Calculated properties

ordered Ga₀.₂₅Al₀.₇₅P in P4̄3m, no. 215, argon interstitial (Arᵢ), atomically ordered alloy / HSE06 hybrid DFT (remark: the carriers may be the host's own; a lower state may be missing; this method missed its lab check) / ε(+2/0) − Ev 0.75 eV / Ec − ε(+2/0) 1.56 eV
amorphous In-Ga-Zn-O (In:Ga:Zn = 3:1:1), O atom (bonded to 2 In and 1 Ga; 2.75 Å from the defect) at interstitial H (charge +1; as a hydroxyl; nearest metals Ga at 2.4 Å, In at 2.6 Å, In at 2.7 Å, Zn at 2.8 Å and In at 3.0 Å) / r2SCAN meta-GGA (remark: not checked against measurements; a learned potential made the glass; without the cell's charged background, about 0.2 eV higher per unit of positive charge; with the core hole its sign may differ) / O 1s binding energy shift in the initial-state approximation, relative to the O mean in the pristine film 0.16 eV / initial-state ΔBE(O 1s) vs. the same atom without the defect 0.27 eV
Al(N(CH3)2)2F adsorbed on Al-terminated D023-ZrAl3(110) / RPBE//rev-vdW-DF2 (remark: the same calculation in rev-vdW-DF2 missed its lab check on binding energies) / harmonic-oscillator adsorption free energy at 10 Pa, 200 °C -0.13 eV / harmonic-oscillator adsorption free energy at 10 Pa, 300 °C 0.19 eV / harmonic-oscillator adsorption free energy at 10 Pa, 400 °C 0.51 eV
Si₂Cl₆(ads) on the mixed Sc–Si termination of ScSi(010) (unit cell edges c < a < b) / rev-vdW-DF2 (remark: this method missed its lab check on binding energies; some starts fell apart, so it may be short-lived) / harmonic-oscillator adsorption free energy at 10 Pa, 200 °C -2.50 eV / harmonic-oscillator adsorption free energy at 10 Pa, 300 °C -2.24 eV / harmonic-oscillator adsorption free energy at 10 Pa, 400 °C -1.98 eV